Simulation summary

H interstitial close to the Si(001)/Si2N2O interface, d = 0.5 Å into Si from interface 1, 1-fold Si coordination for q = +1, 1-fold for q = -1 by HSE06 hybrid DFT (remark: one site in one model) => net spin magnetic moment in charge state +1 0.00 Bohr magnetons, minimum bond length at the H atom (H–Si bond), charge state +1 1.503 Å, IAO charge on the hydrogen atom (q = +1) -0.16 e
an O vacancy with added H near the interface of amorphous Al2O3 on bixbyite In2O3(001), 0.0 Å into the amorphous Al2O3 from interface 2 by HSE06 hybrid DFT (remark: one site in one model; the passivant doesn't stay bonded at the defect) => net spin magnetic moment in charge state +3 0.00 Bohr magnetons, minimum bond length at the H atom (H–O bond), charge state +3 0.982 Å, IAO charge on the hydrogen atom (q = +3) 0.39 e
N on O's site with added H near the interface of amorphous SiO2 on amorphous InGaZnO4 (model 2), 3.5 Å deep in a-InGaZnO4, measured from interface 2 by HSE06 hybrid DFT (remark: one site in one model) => net spin magnetic moment in charge state 0 0.00 Bohr magnetons
P_In near the Al2O3/In-terminated InP(001) interface, at 0.4 Å into InP off interface 1, the cation-terminated InP (001) upper face bordering Al2O3, with bonds to 3 O and 2 P by HSE06 hybrid DFT (remark: one site in one model) => net spin magnetic moment in charge state -1 1 Bohr magnetons, minimum bond length at the P atom (P–O bond), charge state -1 1.666 Å, IAO charge on the phosphorus atom (q = -1) 0.56 e, Hirshfeld spin moment of the P atom carrying the most spin, charge state -1 0.59 Bohr magnetons
interstitial O near the a-HfO2/a-InGa3Zn2O8 interface, a-InGa3Zn2O8, 0.3 Å from interface 1, bonding 1 O + 2 Zn (charge +1) / 2 Hf + 2 Zn (charge -2) by HSE06 hybrid DFT (remark: one site in one model) => net spin magnetic moment in charge state 0 0.00 Bohr magnetons, d(O–O), shortest bond of the O atom, q = 0 1.434 Å, IAO charge on the oxygen atom (q = 0) -0.59 e
O vacancy near the interface of a-Al2O3 on ML MoS2, z = 2.6 Å into a-Al2O3 (z = 0 at interface 2), bonding neighbors: 3 Al by HSE06+D3(BJ) (remark: one site in one model) => net spin magnetic moment in charge state +2 0.00 Bohr magnetons, shortest Al-Al distance across the vacancy in charge state +2 3.01 Å
W on Ga's site with added F near the interface of amorphous HfO2 on amorphous InGaZnO4, 1.4 Å into the amorphous InGaZnO4 from interface 1 by HSE06 hybrid DFT (remark: one site in one model) => net spin magnetic moment in charge state +1 1 Bohr magnetons, Hirshfeld spin moment of the W atom carrying the most spin, charge state +1 0.76 Bohr magnetons
SiO2 layer on Si0.75Ge0.25(110) strained to match silicon in-plane, Si dangling bond (backed by three Si, a centre of the Pb family) with B in place of the Si near the interface, z = 0.8 Å into Si0.75Ge0.25, with z = 0 at interface 2 by HSE06 hybrid DFT (remark: one site in one model) => net spin magnetic moment in charge state -1 1 Bohr magnetons, minimum bond length at the B atom (B–Si bond), charge state -1 1.990 Å, IAO charge on the boron atom (q = -1) -0.82 e, Hirshfeld spin moment of the B atom carrying the most spin, charge state -1 0.41 Bohr magnetons